Computed values

DFT-HSE06 run on CaRuO4 (space group I41/a), +1% (001) biaxial strain, out-of-plane dimension fixed finished: computed bandgap = 2.06 eV
HISS run on B2PAs (space group I-42d), -1.5% uniaxial strain along [110] finished: computed bandgap = 2.13 eV
DFT (LDA) run on GeSb2S4 (space group R-3m), -1% biaxial strain in the (0001) plane finished: computed bandgap = 0.43 eV
DFT-r2SCAN run on LiAgSe (space group Cmme), in the LiAgS lattice finished: computed bandgap = 1.74 eV
B3PW91 run on ordered Ga0.25Al0.75P0.5Sb0.5 (space group R3m), +1.2% shear, axes [11-20] and [1-100] finished: computed bandgap = 0.86 eV
M05 run on ordered Cd0.75Zn0.25Se0.75Te0.25 (space group P3m1) finished: computed bandgap = 2.41 eV
HISS run on Au4Al (space group I4/m) finished: computed bandgap = 0.00 eV; vs experiment: Au4Al (P213): band gap = 0 eV (a metal, no gap)
DFT-HSE06 run on indium tantalate (space group Cmmm), uniaxial strain ε = +2% along [100] finished: computed bandgap = 3.95 eV
PBEsol+D3 run on LuBrI2 (space group P21/m), +1.5% (010) biaxial strain, out-of-plane dimension fixed finished: computed bandgap = 2.37 eV
DFT-HSE06 run on Sc3Hf (space group Immm) finished: computed bandgap = 0.00 eV
DFT-HSE06 run on CaZnGa2Si (space group Imm2) finished: computed bandgap = 0.00 eV
DD-PBE0 run on CaMgHgF6 (space group Imm2) finished: computed bandgap = 7.41 eV
DD-RSH-CAM run on Sc3In3AlN7 (space group R3m) (remark: doubtful: the step to a band edge, which was taken from another method's bands, may not hold here) finished: computed bandgap = 2.04 eV
DFT (LDA) run on CdSiF6 (space group R-3), -1% (10-10) biaxial strain finished: computed bandgap = 4.83 eV
HISS run on ScZr2Ge6 (space group P6/mmm) finished: computed bandgap = 0.00 eV
HISS run on ordered CdSnS1.5Se0.5 (space group Cm), in the Pb2Sn2S3Se lattice finished: computed bandgap = 1.60 eV